Relaxed structures from a DFT study of the ligand transfer F* + Hacac → acac* + HF, which hands acac to a top Sn atom (originally bonded to 6 F) on SnF4(001)

They can include metastable forms and reference structures, such as a clean host or a free molecule. Learned potentials proposed many of the starting structures, and made any amorphous part.

A slab (C5F120H8O2Sn30), relaxed in r2SCAN+rVV10 with the first 40 atoms held:
165
Lattice="12.8433 0 0 0.0001 12.8432 0 0 0 30" pbc="T T F"
F 6.421 -0.001 6
F 2.568 1.284 6
F 11.558 2.568 6
F 7.705 3.852 6
F 3.853 5.136 6
F 0 6.421 6
F 8.99 7.705 6
F 5.137 8.99 6
F 1.284 10.274 6
F 10.274 11.558 6
Sn 6.421 -0.001 7.871
F 4.495 0.642 7.851
F 10.916 0.641 7.852
Sn 2.568 1.284 7.872
F 0.641 1.926 7.852
F 7.064 1.926 7.851
Sn 11.558 2.568 7.872
F 3.21 3.21 7.852
F 9.632 3.211 7.852
Sn 7.705 3.852 7.872
F 5.779 4.495 7.852
F 12.201 4.494 7.852
Sn 3.852 5.137 7.872
F 1.926 5.779 7.852
F 8.348 5.779 7.852
Sn -0.001 6.421 7.871
F 4.495 7.063 7.851
F 10.916 7.063 7.852
Sn 8.99 7.705 7.872
F 0.642 8.347 7.852
F 7.063 8.348 7.852
Sn 5.137 8.989 7.872
F 3.21 9.632 7.852
F 9.633 9.632 7.852
Sn 1.284 10.274 7.872
F 5.779 10.916 7.852
F 12.201 10.916 7.852
Sn 10.274 11.558 7.872
F 1.927 12.2 7.852
F 8.348 12.2 7.852
F 0.001 0 9.81
F 6.421 0 9.762
F 2.568 1.284 9.762
F 8.99 1.286 9.808
F 5.135 2.569 9.812
F 11.559 2.569 9.762
F 1.285 3.853 9.816
F 7.705 3.853 9.762
F 3.852 5.137 9.762
F 10.275 5.137 9.812
F 0 6.421 9.762
F 6.421 6.422 9.81
F 2.568 7.705 9.812
F 8.99 7.706 9.762
F 5.137 8.99 9.762
F 11.561 8.99 9.807
F 1.284 10.274 9.762
F 7.705 10.274 9.805
F 3.853 11.561 9.81
F 10.275 11.558 9.762
Sn 0 0.001 11.7
F 4.494 0.643 11.71
F 10.918 0.647 11.703
Sn 8.99 1.285 11.699
F 0.642 1.927 11.708
F 7.065 1.93 11.705
Sn 5.137 2.569 11.703
F 3.211 3.212 11.712
F 9.633 3.211 11.708
Sn 1.284 3.853 11.706
F 5.778 4.496 11.707
F 12.201 4.495 11.709
Sn 10.275 5.138 11.703
F 1.925 5.78 11.711
F 8.348 5.779 11.705
Sn 6.422 6.422 11.701
F 4.495 7.062 11.706
F 10.918 7.064 11.705
Sn 2.569 7.706 11.703
F 0.641 8.346 11.708
F 7.063 8.349 11.705
Sn 11.559 8.99 11.698
F 3.211 9.633 11.703
F 9.632 9.63 11.7
Sn 7.706 10.275 11.696
F 5.78 10.917 11.704
F 12.204 10.916 11.704
Sn 3.853 11.559 11.7
F 1.927 12.204 11.708
F 8.347 12.202 11.699
F 6.433 0.004 13.63
F 12.838 0 13.593
F 8.991 1.283 13.592
F 5.142 2.57 13.596
F 1.282 3.855 13.599
F 7.706 3.858 13.641
F 10.272 5.138 13.596
F 6.423 6.423 13.594
F 2.569 7.707 13.596
F 8.992 7.702 13.637
F 5.131 8.988 13.634
F 11.555 8.992 13.591
F 1.295 10.272 13.638
F 7.708 10.276 13.589
F 3.857 11.558 13.594
F 10.268 11.564 13.615
F 2.562 1.29 13.651
F 11.562 2.572 13.651
F 3.853 5.141 13.65
F 12.835 6.417 13.651
Sn 6.423 0.002 15.517
Sn 2.57 1.286 15.54
Sn 11.558 2.569 15.539
Sn 7.705 3.857 15.529
Sn 3.852 5.14 15.538
Sn 12.842 6.423 15.539
Sn 8.989 7.709 15.525
F 7.063 8.349 15.549
Sn 5.137 8.994 15.522
F 9.63 9.636 15.545
Sn 1.285 10.276 15.527
F 5.784 10.917 15.541
F 12.201 10.918 15.531
Sn 10.278 11.559 15.503
F 4.499 0.645 15.551
F 10.911 0.641 15.559
F 0.639 1.925 15.579
F 7.072 1.927 15.567
F 3.209 3.215 15.568
F 9.631 3.213 15.561
F 5.78 4.497 15.564
F 12.199 4.495 15.582
F 1.925 5.783 15.567
F 8.348 5.785 15.571
F 4.497 7.069 15.568
F 10.912 7.065 15.572
F 0.64 8.35 15.555
F 3.212 9.632 15.572
F 1.929 12.201 15.559
F 8.355 12.202 15.564
F 2.581 1.277 17.412
F 11.531 2.55 17.414
F 7.712 3.861 17.405
F 3.855 5.146 17.411
F 12.839 6.433 17.412
F 8.976 7.741 17.402
F 5.16 9.005 17.399
F 1.264 10.277 17.4
F 10.304 11.538 17.382
F 6.426 12.828 17.391
H 8.495 1.909 18.709
H 9.763 0.656 18.881
C 8.95 1.179 19.38
H 8.973 11.264 19.36
H 6.275 8.952 19.625
H 8.054 9.012 19.661
C 8.067 11.674 19.778
C 7.887 0.247 19.879
H 9.353 1.743 20.224
C 7.144 9.345 20.153
C 7.06 10.825 20.21
O 6.845 0.727 20.381
O 5.957 11.309 20.714
H 6.09 12.343 20.682
H 7.111 8.943 21.169

A slab (C5F120H8O2Sn30), relaxed in r2SCAN+rVV10 with the first 40 atoms held:
165
Lattice="12.8433 0 0 0.0001 12.8432 0 0 0 30" pbc="T T F"
F 6.421 -0.001 6
F 2.568 1.284 6
F 11.558 2.568 6
F 7.705 3.852 6
F 3.853 5.136 6
F 0 6.421 6
F 8.99 7.705 6
F 5.137 8.99 6
F 1.284 10.274 6
F 10.274 11.558 6
Sn 6.421 -0.001 7.871
F 4.495 0.642 7.851
F 10.916 0.641 7.852
Sn 2.568 1.284 7.872
F 0.641 1.926 7.852
F 7.064 1.926 7.851
Sn 11.558 2.568 7.872
F 3.21 3.21 7.852
F 9.632 3.211 7.852
Sn 7.705 3.852 7.872
F 5.779 4.495 7.852
F 12.201 4.494 7.852
Sn 3.852 5.137 7.872
F 1.926 5.779 7.852
F 8.348 5.779 7.852
Sn -0.001 6.421 7.871
F 4.495 7.063 7.851
F 10.916 7.063 7.852
Sn 8.99 7.705 7.872
F 0.642 8.347 7.852
F 7.063 8.348 7.852
Sn 5.137 8.989 7.872
F 3.21 9.632 7.852
F 9.633 9.632 7.852
Sn 1.284 10.274 7.872
F 5.779 10.916 7.852
F 12.201 10.916 7.852
Sn 10.274 11.558 7.872
F 1.927 12.2 7.852
F 8.348 12.2 7.852
F 6.421 -0.001 9.762
F 2.568 1.283 9.762
F 8.989 1.284 9.807
F 5.136 2.567 9.814
F 11.559 2.567 9.762
F 1.285 3.851 9.814
F 7.705 3.852 9.762
F 3.852 5.136 9.762
F 10.274 5.134 9.815
F 0 6.42 9.762
F 6.421 6.419 9.817
F 2.569 7.702 9.815
F 8.99 7.704 9.762
F 5.137 8.988 9.762
F 11.559 8.986 9.809
F 1.284 10.273 9.762
F 7.705 10.27 9.808
F 3.852 11.557 9.811
F 10.275 11.557 9.762
F 0.001 12.84 9.806
F 4.495 0.639 11.707
F 10.917 0.642 11.7
Sn 8.99 1.281 11.697
F 0.643 1.923 11.706
F 7.065 1.927 11.708
Sn 5.137 2.566 11.704
F 3.211 3.21 11.711
F 9.629 3.208 11.708
Sn 1.284 3.85 11.704
F 5.779 4.492 11.711
F 12.201 4.493 11.707
Sn 10.274 5.134 11.705
F 1.927 5.776 11.713
F 8.348 5.776 11.709
Sn 6.421 6.418 11.707
F 4.495 7.058 11.712
F 10.916 7.06 11.708
Sn 2.569 7.702 11.705
F 0.64 8.34 11.708
F 7.063 8.345 11.71
Sn 11.559 8.986 11.699
F 3.212 9.628 11.707
F 9.63 9.623 11.703
Sn 7.706 10.271 11.698
F 5.779 10.911 11.706
F 12.204 10.912 11.703
Sn 3.853 11.555 11.702
F 1.926 12.199 11.708
F 8.344 12.199 11.699
Sn 0 12.84 11.696
F 2.572 1.284 13.646
F 8.991 1.278 13.591
F 5.141 2.564 13.598
F 11.556 2.572 13.635
F 1.281 3.848 13.597
F 10.273 5.133 13.599
F 6.423 6.418 13.601
F 2.568 7.701 13.598
F 5.134 8.983 13.646
F 11.555 8.988 13.592
F 1.294 10.262 13.637
F 7.708 10.272 13.592
F 3.856 11.555 13.595
F 10.267 11.556 13.61
F 6.425 12.837 13.633
F 12.838 12.84 13.589
F 7.707 3.861 13.652
F 3.86 5.13 13.657
F 12.835 6.411 13.651
F 8.989 7.69 13.651
F 10.911 0.637 15.541
Sn 2.568 1.277 15.535
Sn 11.559 2.562 15.523
Sn 7.706 3.847 15.539
Sn 3.852 5.131 15.545
Sn -0.001 6.415 15.539
Sn 8.989 7.703 15.538
Sn 5.136 8.984 15.534
Sn 1.284 10.268 15.526
F 12.201 10.912 15.526
Sn 10.278 11.553 15.498
F 1.926 12.193 15.548
Sn 6.423 12.837 15.521
F 4.497 0.637 15.566
F 0.638 1.921 15.556
F 7.069 1.92 15.552
F 3.211 3.203 15.571
F 9.634 3.208 15.564
F 5.783 4.49 15.585
F 12.197 4.486 15.58
F 1.924 5.772 15.564
F 8.349 5.775 15.597
F 4.495 7.059 15.573
F 10.913 7.058 15.574
F 0.64 8.341 15.56
F 7.064 8.343 15.562
F 3.211 9.626 15.574
F 9.631 9.632 15.551
F 5.783 10.91 15.559
F 8.354 12.191 15.562
F 2.55 1.269 17.407
F 11.543 2.535 17.401
F 7.72 3.819 17.416
F 3.846 5.135 17.418
F 12.84 6.416 17.413
F 8.988 7.738 17.414
F 5.151 8.992 17.409
F 1.258 10.278 17.398
F 10.31 11.553 17.377
F 6.436 12.839 17.396
H 8.521 10.592 18.766
H 6.747 10.372 18.922
H 9.448 12.784 19.263
C 7.661 10.687 19.426
H 10.262 2.233 19.607
H 8.944 3.428 19.66
C 8.532 0.207 19.769
C 7.488 12.083 19.943
C 9.384 2.562 20.158
C 8.365 1.489 20.267
H 7.8 10.014 20.277
O 6.429 12.385 20.538
H 6.689 0.955 20.875
O 7.265 1.821 20.886
H 9.679 2.884 21.159

A slab (C5F120H8O2Sn30), relaxed in r2SCAN+rVV10 with the first 40 atoms held:
165
Lattice="12.8433 0 0 0.0001 12.8432 0 0 0 30" pbc="T T F"
F 6.421 -0.001 6
F 2.568 1.284 6
F 11.558 2.568 6
F 7.705 3.852 6
F 3.853 5.136 6
F 0 6.421 6
F 8.99 7.705 6
F 5.137 8.99 6
F 1.284 10.274 6
F 10.274 11.558 6
Sn 6.421 -0.001 7.871
F 4.495 0.642 7.851
F 10.916 0.641 7.852
Sn 2.568 1.284 7.872
F 0.641 1.926 7.852
F 7.064 1.926 7.851
Sn 11.558 2.568 7.872
F 3.21 3.21 7.852
F 9.632 3.211 7.852
Sn 7.705 3.852 7.872
F 5.779 4.495 7.852
F 12.201 4.494 7.852
Sn 3.852 5.137 7.872
F 1.926 5.779 7.852
F 8.348 5.779 7.852
Sn -0.001 6.421 7.871
F 4.495 7.063 7.851
F 10.916 7.063 7.852
Sn 8.99 7.705 7.872
F 0.642 8.347 7.852
F 7.063 8.348 7.852
Sn 5.137 8.989 7.872
F 3.21 9.632 7.852
F 9.633 9.632 7.852
Sn 1.284 10.274 7.872
F 5.779 10.916 7.852
F 12.201 10.916 7.852
Sn 10.274 11.558 7.872
F 1.927 12.2 7.852
F 8.348 12.2 7.852
F 0.001 -0.001 9.809
F 6.42 0 9.762
F 2.568 1.284 9.762
F 8.99 1.286 9.805
F 5.136 2.568 9.81
F 11.559 2.568 9.762
F 1.285 3.853 9.815
F 7.705 3.853 9.762
F 3.852 5.137 9.762
F 10.274 5.136 9.812
F 0 6.421 9.762
F 6.42 6.422 9.814
F 2.568 7.704 9.815
F 8.99 7.705 9.762
F 5.136 8.989 9.762
F 11.56 8.989 9.809
F 1.284 10.274 9.762
F 7.705 10.272 9.808
F 3.852 11.559 9.812
F 10.275 11.558 9.762
Sn 0 0 11.699
F 4.492 0.643 11.708
F 10.917 0.644 11.701
Sn 8.99 1.284 11.695
F 0.642 1.926 11.706
F 7.064 1.928 11.705
Sn 5.136 2.569 11.701
F 3.21 3.211 11.711
F 9.632 3.21 11.707
Sn 1.284 3.853 11.705
F 5.777 4.496 11.707
F 12.2 4.495 11.708
Sn 10.274 5.137 11.703
F 1.926 5.779 11.712
F 8.348 5.781 11.706
Sn 6.421 6.421 11.704
F 4.495 7.064 11.711
F 10.917 7.063 11.708
Sn 2.569 7.705 11.706
F 0.641 8.345 11.711
F 7.062 8.348 11.71
Sn 11.559 8.989 11.7
F 3.212 9.631 11.708
F 9.631 9.627 11.702
Sn 7.706 10.274 11.698
F 5.778 10.913 11.705
F 12.204 10.915 11.705
Sn 3.853 11.558 11.703
F 1.926 12.201 11.71
F 8.346 12.201 11.698
F 12.836 -0.001 13.592
F 2.559 1.287 13.648
F 8.99 1.28 13.589
F 5.14 2.566 13.594
F 11.563 2.573 13.641
F 1.281 3.852 13.599
F 7.706 3.864 13.634
F 10.273 5.136 13.596
F 6.423 6.421 13.597
F 2.568 7.705 13.599
F 8.99 7.701 13.647
F 11.554 8.992 13.593
F 1.296 10.27 13.643
F 7.709 10.276 13.592
F 3.857 11.559 13.596
F 10.265 11.557 13.613
F 6.427 12.834 13.627
F 3.854 5.138 13.652
F 12.838 6.414 13.652
F 5.135 8.992 13.653
Sn 6.421 0.001 15.514
F 10.91 0.64 15.545
Sn 2.567 1.284 15.537
F 7.067 1.927 15.535
Sn 11.556 2.567 15.529
Sn 7.704 3.852 15.522
Sn 3.852 5.137 15.54
Sn -0.001 6.42 15.54
Sn 8.989 7.704 15.535
Sn 5.137 8.991 15.541
Sn 1.285 10.274 15.531
F 12.199 10.914 15.53
Sn 10.278 11.556 15.501
F 4.494 0.64 15.551
F 0.636 1.926 15.576
F 3.212 3.21 15.563
F 9.631 3.212 15.55
F 5.782 4.496 15.567
F 12.197 4.491 15.582
F 1.924 5.777 15.569
F 8.347 5.777 15.578
F 4.495 7.065 15.569
F 10.914 7.064 15.569
F 0.643 8.346 15.559
F 7.066 8.35 15.564
F 3.212 9.635 15.581
F 9.626 9.635 15.562
F 5.788 10.916 15.57
F 1.923 12.201 15.561
F 8.351 12.194 15.566
F 6.433 0.024 17.388
F 2.569 1.284 17.409
F 11.52 2.543 17.406
F 7.714 3.829 17.399
F 3.856 5.138 17.412
F 12.837 6.425 17.413
F 8.986 7.716 17.411
F 5.155 8.989 17.415
F 1.255 10.279 17.404
F 10.305 11.552 17.38
H 8.037 10.505 18.232
C 7.732 10.418 19.277
H 9.409 12.58 19.311
H 6.854 9.781 19.359
H 8.696 3.187 19.592
H 10.072 2.063 19.682
C 8.447 12.799 19.748
H 8.574 9.962 19.804
C 7.442 11.778 19.837
C 9.136 2.358 20.149
C 8.172 1.231 20.206
O 6.335 12.011 20.367
H 6.485 0.624 20.703
O 7.01 1.513 20.738
H 9.329 2.72 21.161

A slab (C5F119H7O2Sn30), relaxed in r2SCAN+rVV10 with the first 40 atoms held:
163
Lattice="12.8433 0 0 0.0001 12.8432 0 0 0 30" pbc="T T F"
F 6.421 -0.001 6
F 2.568 1.284 6
F 11.558 2.568 6
F 7.705 3.852 6
F 3.853 5.136 6
F 0 6.421 6
F 8.99 7.705 6
F 5.137 8.99 6
F 1.284 10.274 6
F 10.274 11.558 6
Sn 6.421 -0.001 7.871
F 4.495 0.642 7.851
F 10.916 0.641 7.852
Sn 2.568 1.284 7.872
F 0.641 1.926 7.852
F 7.064 1.926 7.851
Sn 11.558 2.568 7.872
F 3.21 3.21 7.852
F 9.632 3.211 7.852
Sn 7.705 3.852 7.872
F 5.779 4.495 7.852
F 12.201 4.494 7.852
Sn 3.852 5.137 7.872
F 1.926 5.779 7.852
F 8.348 5.779 7.852
Sn -0.001 6.421 7.871
F 4.495 7.063 7.851
F 10.916 7.063 7.852
Sn 8.99 7.705 7.872
F 0.642 8.347 7.852
F 7.063 8.348 7.852
Sn 5.137 8.989 7.872
F 3.21 9.632 7.852
F 9.633 9.632 7.852
Sn 1.284 10.274 7.872
F 5.779 10.916 7.852
F 12.201 10.916 7.852
Sn 10.274 11.558 7.872
F 1.927 12.2 7.852
F 8.348 12.2 7.852
F 0.006 0 9.797
F 2.574 1.284 9.761
F 8.966 1.278 9.805
F 11.556 2.57 9.761
F 7.706 3.849 9.761
F 1.292 3.85 9.819
F 3.855 5.13 9.761
F 10.278 5.146 9.805
F 0 6.419 9.761
F 6.42 6.413 9.819
F 2.564 7.69 9.807
F 8.987 7.709 9.761
F 5.138 8.994 9.762
F 11.561 8.99 9.811
F 1.288 10.274 9.761
F 7.696 10.289 9.819
F 3.871 11.57 9.808
F 10.266 11.559 9.762
F 6.421 12.842 9.761
F 5.148 2.548 9.867
Sn 0 -0.001 11.688
F 10.924 0.64 11.655
Sn 8.998 1.285 11.693
F 0.646 1.927 11.7
F 3.217 3.208 11.723
F 9.632 3.22 11.68
Sn 1.289 3.849 11.709
F 5.786 4.487 11.721
F 12.207 4.498 11.702
Sn 10.279 5.14 11.695
F 1.927 5.776 11.709
F 8.351 5.783 11.702
Sn 6.421 6.416 11.709
F 4.49 7.048 11.698
F 10.918 7.066 11.698
Sn 2.568 7.7 11.698
F 0.64 8.344 11.704
F 7.056 8.345 11.695
Sn 11.559 8.993 11.701
F 3.201 9.622 11.665
F 9.632 9.63 11.69
Sn 7.704 10.273 11.707
F 5.784 10.942 11.747
F 12.209 10.913 11.687
Sn 3.847 11.551 11.696
F 1.924 12.211 11.682
F 8.319 12.213 11.747
F 4.503 0.631 11.761
F 7.068 1.913 11.763
Sn 5.143 2.558 11.758
F 12.829 0.015 13.578
F 9.112 1.316 13.572
F 11.6 2.595 13.649
F 1.299 3.867 13.6
F 10.285 5.148 13.586
F 6.42 6.419 13.6
F 2.556 7.711 13.59
F 5.102 8.942 13.619
F 11.547 8.976 13.592
F 7.721 10.233 13.593
F 3.755 11.479 13.574
F 10.321 11.537 13.607
F 2.564 1.307 13.665
F 5.122 2.613 13.651
F 7.713 3.882 13.655
F 3.867 5.157 13.656
F 12.841 6.421 13.661
F 8.985 7.688 13.652
F 1.216 10.289 13.659
F 6.312 0.183 13.916
F 5.76 10.942 15.426
F 8.322 12.238 15.386
F 7.504 1.852 15.545
Sn 11.581 2.574 15.536
Sn 7.741 3.837 15.544
Sn 3.875 5.153 15.541
Sn 0 6.431 15.547
Sn 8.968 7.716 15.539
Sn 5.119 9.055 15.506
Sn 1.229 10.301 15.546
Sn 10.201 11.589 15.494
F 4.281 0.22 15.553
F 10.927 0.651 15.551
Sn 2.583 1.271 15.555
F 0.674 1.973 15.595
F 3.254 3.205 15.596
F 9.722 3.375 15.591
F 5.796 4.469 15.6
F 12.255 4.493 15.604
F 1.942 5.791 15.584
F 8.317 5.792 15.606
F 4.499 7.093 15.606
F 10.899 7.051 15.593
F 0.622 8.36 15.572
F 7.037 8.352 15.57
F 9.615 9.639 15.565
F 3.169 9.661 15.564
F 12.122 10.896 15.627
F 1.726 12.262 15.609
Sn 6.367 0.091 15.818
O 5.639 1.518 17.15
F 2.59 1.318 17.44
F 11.559 2.531 17.414
F 7.703 3.845 17.43
F 3.87 5.151 17.421
F 0.01 6.445 17.424
F 8.965 7.745 17.418
F 5.129 9.096 17.39
F 1.268 10.272 17.423
F 10.126 11.63 17.379
O 6.914 11.898 17.465
C 5.73 1.552 18.437
H 5.559 3.646 18.647
C 6.879 12.228 18.72
H 4.052 2.764 18.819
C 5.115 2.744 19.07
C 6.335 0.56 19.212
H 8.523 11.054 19.309
H 6.97 10.247 19.434
C 7.48 11.198 19.604
H 5.241 2.74 20.149
H 6.361 0.711 20.28
H 7.422 11.475 20.653

A slab (C5F120H8O2Sn30), relaxed in r2SCAN+rVV10 with the first 40 atoms held:
165
Lattice="12.8433 0 0 0.0001 12.8432 0 0 0 30" pbc="T T F"
F 6.421 -0.001 6
F 2.568 1.284 6
F 11.558 2.568 6
F 7.705 3.852 6
F 3.853 5.136 6
F 0 6.421 6
F 8.99 7.705 6
F 5.137 8.99 6
F 1.284 10.274 6
F 10.274 11.558 6
Sn 6.421 -0.001 7.871
F 4.495 0.642 7.851
F 10.916 0.641 7.852
Sn 2.568 1.284 7.872
F 0.641 1.926 7.852
F 7.064 1.926 7.851
Sn 11.558 2.568 7.872
F 3.21 3.21 7.852
F 9.632 3.211 7.852
Sn 7.705 3.852 7.872
F 5.779 4.495 7.852
F 12.201 4.494 7.852
Sn 3.852 5.137 7.872
F 1.926 5.779 7.852
F 8.348 5.779 7.852
Sn -0.001 6.421 7.871
F 4.495 7.063 7.851
F 10.916 7.063 7.852
Sn 8.99 7.705 7.872
F 0.642 8.347 7.852
F 7.063 8.348 7.852
Sn 5.137 8.989 7.872
F 3.21 9.632 7.852
F 9.633 9.632 7.852
Sn 1.284 10.274 7.872
F 5.779 10.916 7.852
F 12.201 10.916 7.852
Sn 10.274 11.558 7.872
F 1.927 12.2 7.852
F 8.348 12.2 7.852
F 12.833 0 9.826
F 2.572 1.284 9.762
F 8.997 1.275 9.809
F 5.136 2.568 9.816
F 11.561 2.566 9.762
F 7.708 3.849 9.761
F 1.284 3.853 9.825
F 3.851 5.136 9.761
F 10.28 5.148 9.819
F -0.001 6.421 9.761
F 6.419 6.405 9.809
F 2.563 7.703 9.822
F 8.99 7.709 9.762
F 5.135 8.993 9.761
F 11.556 8.991 9.83
F 1.277 10.276 9.761
F 7.708 10.28 9.785
F 3.851 11.562 9.8
F 10.272 11.556 9.761
F 6.425 12.842 9.76
Sn 0 -0.001 11.716
F 4.527 0.631 11.716
F 10.913 0.622 11.729
Sn 8.993 1.283 11.698
F 0.652 1.925 11.715
F 7.063 1.912 11.699
Sn 5.141 2.566 11.706
F 3.217 3.213 11.71
F 9.645 3.209 11.68
Sn 1.288 3.851 11.715
F 5.787 4.492 11.712
F 12.205 4.491 11.723
Sn 10.276 5.134 11.71
F 1.924 5.78 11.718
F 8.346 5.774 11.72
Sn 6.419 6.42 11.699
F 4.491 7.062 11.702
F 10.91 7.062 11.721
Sn 2.565 7.706 11.712
F 7.06 8.34 11.661
F 0.64 8.352 11.716
Sn 11.554 8.989 11.72
F 3.191 9.637 11.7
F 9.632 9.65 11.718
Sn 7.7 10.272 11.673
F 5.777 10.937 11.694
F 12.165 10.927 11.738
Sn 3.847 11.559 11.69
F 1.923 12.199 11.687
F 8.357 12.195 11.705
F 9.025 1.362 13.581
F 5.147 2.57 13.594
F 1.315 3.853 13.604
F 10.269 5.109 13.598
F 6.42 6.438 13.589
F 2.555 7.707 13.602
F 5.068 8.996 13.634
F 11.555 8.984 13.605
F 7.634 10.198 13.551
F 3.822 11.566 13.575
F 0.032 12.841 13.603
F 2.636 1.266 13.663
F 11.617 2.525 13.7
F 7.7 3.794 13.677
F 3.885 5.172 13.676
F 12.828 6.42 13.691
F 8.996 7.73 13.693
F 1.22 10.3 13.71
F 6.666 12.841 13.771
F 10.028 11.63 13.872
Sn 2.73 1.254 15.548
Sn 5.08 9.074 15.52
F 5.507 11.05 15.536
F 4.651 0.613 15.624
F 0.784 1.95 15.64
Sn 11.642 2.49 15.587
F 3.308 3.212 15.581
F 9.673 3.153 15.604
Sn 7.743 3.827 15.561
F 12.237 4.451 15.598
F 5.836 4.584 15.622
Sn 3.884 5.17 15.562
F 1.939 5.788 15.59
F 8.353 5.771 15.554
Sn 12.825 6.402 15.578
F 4.484 7.121 15.643
Sn 8.967 7.736 15.581
F 0.568 8.358 15.633
F 7.018 8.393 15.556
F 3.104 9.612 15.624
Sn 1.151 10.32 15.596
F 1.954 12.212 15.644
F 11.196 0.533 15.689
F 10.87 6.959 15.651
F 9.894 9.523 15.717
F 12.075 10.952 15.667
Sn 6.733 12.76 15.656
F 6.805 2.016 15.776
Sn 10.035 11.621 15.762
F 7.978 11.11 15.875
F 8.706 0.46 15.984
F 2.738 1.305 17.441
F 7.799 3.881 17.448
F 3.863 5.139 17.441
F 5.156 9.162 17.404
F 11.607 2.562 17.467
F 0.025 6.382 17.455
F 8.849 7.669 17.454
F 1.196 10.323 17.477
F 10.167 11.598 17.641
O 6.25 12.494 17.587
H 4.763 11.606 17.795
H 7.707 1.906 18.27
O 3.932 11.633 18.32
C 6.348 0.335 18.702
H 8.447 0.41 18.827
C 7.593 1.078 18.975
C 4.089 12.434 19.33
H 2.177 0.346 19.647
C 5.278 0.286 19.582
H 7.603 1.485 19.982
C 2.894 12.561 20.185
H 2.425 11.586 20.317
H 5.347 0.85 20.5
H 3.123 0.178 21.141

A slab (C5F120H8O2Sn30), relaxed in r2SCAN+rVV10 with the first 40 atoms held:
165
Lattice="12.8433 0 0 0.0001 12.8432 0 0 0 30" pbc="T T F"
F 6.421 -0.001 6
F 2.568 1.284 6
F 11.558 2.568 6
F 7.705 3.852 6
F 3.853 5.136 6
F 0 6.421 6
F 8.99 7.705 6
F 5.137 8.99 6
F 1.284 10.274 6
F 10.274 11.558 6
Sn 6.421 -0.001 7.871
F 4.495 0.642 7.851
F 10.916 0.641 7.852
Sn 2.568 1.284 7.872
F 0.641 1.926 7.852
F 7.064 1.926 7.851
Sn 11.558 2.568 7.872
F 3.21 3.21 7.852
F 9.632 3.211 7.852
Sn 7.705 3.852 7.872
F 5.779 4.495 7.852
F 12.201 4.494 7.852
Sn 3.852 5.137 7.872
F 1.926 5.779 7.852
F 8.348 5.779 7.852
Sn -0.001 6.421 7.871
F 4.495 7.063 7.851
F 10.916 7.063 7.852
Sn 8.99 7.705 7.872
F 0.642 8.347 7.852
F 7.063 8.348 7.852
Sn 5.137 8.989 7.872
F 3.21 9.632 7.852
F 9.633 9.632 7.852
Sn 1.284 10.274 7.872
F 5.779 10.916 7.852
F 12.201 10.916 7.852
Sn 10.274 11.558 7.872
F 1.927 12.2 7.852
F 8.348 12.2 7.852
F 6.425 -0.001 9.76
F 2.571 1.283 9.762
F 8.997 1.274 9.785
F 5.135 2.572 9.812
F 11.562 2.565 9.762
F 7.708 3.848 9.761
F 1.282 3.853 9.822
F 3.85 5.138 9.762
F 10.282 5.151 9.82
F 0.001 6.421 9.761
F 6.414 6.403 9.815
F 2.567 7.708 9.828
F 8.989 7.708 9.761
F 5.135 8.992 9.761
F 11.561 8.989 9.83
F 1.278 10.275 9.762
F 7.709 10.279 9.779
F 3.846 11.557 9.815
F 10.273 11.557 9.761
F -0.001 12.84 9.824
F 4.528 0.631 11.709
F 10.915 0.622 11.715
Sn 8.994 1.283 11.674
F 0.655 1.923 11.717
F 7.062 1.913 11.691
Sn 5.141 2.567 11.702
F 3.215 3.21 11.706
F 9.644 3.211 11.667
Sn 1.287 3.852 11.712
F 5.785 4.493 11.716
F 12.204 4.491 11.724
Sn 10.275 5.134 11.711
F 1.923 5.78 11.717
F 8.347 5.777 11.719
Sn 6.42 6.42 11.705
F 4.494 7.072 11.716
F 10.908 7.062 11.723
Sn 2.565 7.706 11.719
F 7.056 8.341 11.661
F 0.64 8.352 11.719
Sn 11.555 8.989 11.72
F 3.196 9.637 11.722
F 9.632 9.643 11.709
Sn 7.702 10.27 11.667
F 5.779 10.928 11.689
F 12.168 10.926 11.736
Sn 3.852 11.558 11.706
F 1.927 12.196 11.704
F 8.351 12.197 11.696
Sn 0.002 12.841 11.714
F 7.65 10.193 13.545
F 9.008 1.361 13.553
F 5.146 2.564 13.59
F 1.313 3.847 13.602
F 10.269 5.11 13.599
F 6.416 6.445 13.595
F 2.554 7.704 13.608
F 11.55 8.982 13.606
F 3.849 11.573 13.594
F 0.033 12.841 13.6
F 2.671 1.257 13.666
F 11.592 2.526 13.695
F 7.711 3.822 13.683
F 3.869 5.157 13.672
F 12.826 6.423 13.692
F 8.974 7.719 13.71
F 5.087 9.047 13.694
F 1.213 10.293 13.711
F 10.055 11.608 13.833
F 6.593 12.786 13.772
Sn 2.711 1.253 15.551
F 0.774 1.952 15.607
Sn 11.627 2.486 15.582
F 3.306 3.202 15.593
F 9.659 3.151 15.625
Sn 7.727 3.816 15.57
F 12.223 4.448 15.587
F 5.822 4.581 15.611
Sn 3.873 5.165 15.558
F 1.927 5.779 15.593
F 8.342 5.763 15.595
Sn 12.814 6.397 15.579
F 4.474 7.11 15.619
Sn 8.954 7.73 15.597
F 0.555 8.354 15.645
F 7.009 8.402 15.604
Sn 5.062 9.068 15.58
F 3.089 9.6 15.632
Sn 1.137 10.315 15.596
F 1.958 12.203 15.622
F 11.199 0.526 15.674
F 4.655 0.613 15.727
F 6.804 2.008 15.696
F 10.86 6.959 15.651
F 9.878 9.522 15.717
F 12.063 10.943 15.678
F 5.472 11.051 15.717
Sn 10.018 11.619 15.723
Sn 6.697 12.744 15.656
F 7.957 11.104 15.845
F 8.71 0.451 15.871
F 2.681 1.282 17.439
F 3.861 5.145 17.438
F 11.615 2.564 17.461
F 7.729 3.849 17.46
F 0.008 6.371 17.456
F 8.861 7.668 17.473
F 5.095 9.048 17.468
F 1.222 10.34 17.475
F 10.1 11.645 17.606
O 6.839 12.824 17.654
H 8.389 0.758 18.134
H 4.088 12.63 18.07
H 4.99 11.194 18.554
C 6.074 0.15 18.701
O 8.684 1.446 18.768
C 4.807 12.244 18.797
C 7.756 1.682 19.645
C 6.532 1.005 19.694
H 4.364 12.332 19.785
H 8.056 3.699 20.053
H 5.895 1.184 20.547
C 8.105 2.752 20.601
H 9.135 2.633 20.938
H 7.419 2.79 21.441
